Calculations on a Ga atom (bonded to 4 O and 1 H; to 4 O without the defect; 1.68 Å from the defect) at interstitial H (charge -1; as H on metal; nearest metals Zn at 1.7 Å, Ga at 1.7 Å, Ga at 3.1 Å, In at 3.4 Å and In at 3.4 Å) in amorphous form of InGaZnO$_{4}$ with LAK on r²SCAN geometries (remark: such values missed their lab check; a learned potential made the glass; usually not the lowest form at this charge; includes a lasting rearrangement of the glass; the sign means little, as η is near 1) yield a quadrupole interaction constant C_Q of the ⁷¹Ga nucleus of 20.5 MHz.